According to SOGGA, ZnCdSn3O8 in Cm (remark: doubtful: it includes the strain energy of another functional's geometry) has an enthalpy of mixing ΔH_mix from the C2/m end members Cd2Sn3O8 and Zn2Sn3O8 of 7.554 meV/atom.